rhombohedral Ba$_6$Pt$_2$AgAu (space group R3) was studied in r²SCAN, where its E$_f$ equals -0.59 eV atom⁻¹.
tetragonal Y$_4$ScZn$_5$ (space group P4/mmm) was studied in r²SCAN, where its maximum ρλ over the transport axes equals 20.5 ×10⁻¹⁶ Ω m².
Within r²SCAN, monoclinic PdZnInGa (space group Cm) is found to have an average volume per atom of 17.7 Å^3/atom.
La2PdO4 (space group P4/ncc) was studied in r²SCAN, where its r2SCAN band gap without spin-orbit coupling equals 1.93 eV.
monoclinic TlAgPuBr$_5$ (space group C2/c) was studied in r2SCAN+U, where its calculated electronic band gap equals 1.84 eV.
Within r2SCAN+U+rVV10 shifted to the HSE06 gap, orthorhombic Cs$_2$VI$_2$Cl$_4$ (space group Immm) is found to have a long-wavelength index of refraction of 2.14, an ε$_{inf}$ of 4.58, a n(589 nm) of 1.64, a birefringence Δn at long wavelengths of 0.226, a birefringence Δn at 589 nm of 0.242 and a direct absorption onset at α = 1 μm⁻¹ of 1.54 eV.
Within r²SCAN, tetragonal VCo$_2$Zn (space group P4/mmm) is found to have an E$_f$ of -0.11 eV atom⁻¹.
Within r²SCAN, orthorhombic Sr$_2$RhIrSn$_4$ (space group Amm2) is found to have a number of electrons in occupied 4d states per Rh atom of 8.6, a DOS-weighted average of E − E$_F$ over occupied Rh 4d states of -2.37 eV, a number of electrons in occupied 5d states per Ir atom of 8.3, a DOS-weighted average of E − E$_F$ over occupied Ir 5d states of -2.54 eV, a number of electrons in occupied 5s states per Sn atom of 1.5 and a DOS-weighted average of E − E$_F$ over occupied Sn 5s states of -7.52 eV.
Within r2SCAN+rVV10, orthorhombic La$_4$SbSe$_3$ (space group Cmmm) is found to have a first-neighbor distance r(La–Se) of 3.04 Å and a first-neighbor distance r(La–Sb) of 3.16 Å.
Within r²SCAN, MnEu$_2$H$_6$ (space group Fm$\bar{3}$m) is found to have an average volume per atom of 10.8 Å^3/atom.
Within r²SCAN, tetragonal Hf$_2$Ru$_5$GaB$_2$ (space group P4/mbm) is found to have a mean ε2 over 800–2500 nm (interband only, no Drude term) of 27.
monoclinic BaAgGa$_{11}$ (space group C2/m) was studied in r²SCAN, where its unscreened free-carrier plasma energy ħω_p equals 5.93 eV, its lowest of the three principal unscreened plasma energies equals 5.17 eV, its lowest plasmon excitation energy equals 12.56 eV, its −ε$_1$/ε$_2$ at 633 nm equals 0.97, its solar absorptance of an opaque sample equals 19 % and its visible light transmission (VLT) through a 10 nm film equals 10 %.